{"compound": "bare W(110) slab", "system": "imidazole adsorbed, supercell area of 1.13 nm²", "method": "optB88-vdW//r2SCAN+rVV10", "remark": "not checked against measurements", "energy of molecular adsorption, with negative values meaning bound [eV]": -2.32}
{"compound": "amorphous SiO2 with 4.1 OH/nm²", "system": "Mo(C6H6)2 adsorbed on a full inhibitor layer of acetic acid (bound by AcOH + OH* → C2H3O2* + H2O; 3.4 per nm²), supercell area of 1.45 nm²", "method": "optB88-vdW//r2SCAN+rVV10", "remark": "not checked against measurements; a structure isn't fully relaxed; one patch of a glass that a learned potential made; the slab has a lower form", "energy of molecular adsorption, with negative values meaning bound [eV]": -0.90}
{"compound": "bare Co(0001) slab", "system": "tricarbonyl(trimethylenemethane)ruthenium adsorbed on a full inhibitor layer of aniline (bound by aniline → C6H6N* + ½ H2; 2.0 per nm²), supercell area of 1.47 nm²", "method": "optB88-vdW//r2SCAN+rVV10", "remark": "not checked against measurements; it binds more strongly between the inhibitors; the inhibitors move aside, over an unknown barrier", "energy of molecular adsorption, with negative values meaning bound [eV]": -0.53}
{"compound": "bare Mo(110) slab", "system": "HfCl4 adsorbed on a full inhibitor layer of butanal (bound by butanal → C4H7O* + ½ H2; 5.9 per nm²), supercell area of 1.54 nm²", "method": "rev-vdW-DF2//r2SCAN+rVV10", "remark": "not checked against measurements", "energy of molecular adsorption, with negative values meaning bound [eV]": -0.42}